With vdW-DF-cx, we obtain for tetragonal Hg1 Pb1 Te2 [P-4m2, No. 115] an average volume per atom of 40.8 A^3/atom.
With HSE12s, we obtain for tetragonal Br2 Cs1 Na1 [P4/nmm, No. 129] (same cell size and shape as CsAgBr₂) (remark: doubtful) a direction-averaged hole mass m_h (harmonic mean) of 1.180 mₑ.
With DFT-r2SCAN, we obtain for monoclinic Al5 Cr1 Ti6 [P2/m, No. 10] an average volume per atom of 15.7 A^3/atom.
With PET-OMAD-S (machine-learned potential), we obtain for rhombohedral Hg3 Se3 Te4 Zn4 [R3m, No. 160] a lowest Γ-point phonon frequency excluding acoustic modes (imaginary reported as negative) of 14.22 cm⁻¹.